Calculated properties

Ni3SnS4 (C2) by r2SCAN meta-GGA -> average volume per atom 18.2 Å³ per atom
NaRhF5 (C2/c) by r2SCAN meta-GGA -> average volume per atom 14.4 Å³ per atom
Ce2Ir5B4 (Fmmm) by r2SCAN meta-GGA -> average volume per atom 14.2 Å³ per atom
Cs4AuF (Cmcm) by r2SCAN meta-GGA -> average volume per atom 68.5 Å³ per atom
Zr8C3P2N3 (P-3m1) by r2SCAN meta-GGA -> average volume per atom 14.0 Å³ per atom
C10H11Cl5N2Re (P21/m) by r2SCAN+rVV10 -> average volume per atom 12.5 Å³ per atom
YPd2Zn5 (Immm) by r2SCAN meta-GGA -> average volume per atom 16.9 Å³ per atom
Fr2CaH4 (I4/mmm) by r2SCAN meta-GGA -> average volume per atom 24.2 Å³ per atom
Hg3TeS2F6 (P-3m1) by r2SCAN+rVV10 -> average volume per atom 20.2 Å³ per atom
BaSc2As2O (P4/mmm) by r2SCAN meta-GGA -> average volume per atom 22.1 Å³ per atom
CsKP (P-3m1) by r2SCAN+rVV10 -> average volume per atom 48.1 Å³ per atom
CoMn(PO4)2 (P1) by r2SCAN+U -> average volume per atom 11.7 Å³ per atom
Rb2TiI4Cl2 (C2/m) by r2SCAN+rVV10 -> average volume per atom 35.0 Å³ per atom
CsTlTiBr6 (P312) by r2SCAN+rVV10 -> average volume per atom 39.5 Å³ per atom
InSnBi2 (P4/mmm) by r2SCAN+rVV10 -> average volume per atom 28.6 Å³ per atom
AgBr4Cl (P-1) by r2SCAN+rVV10 -> average volume per atom 29.2 Å³ per atom